Au8Br7CoCs8I16 (P1); r²SCAN+rVV10; computed band gap: 0.08 eV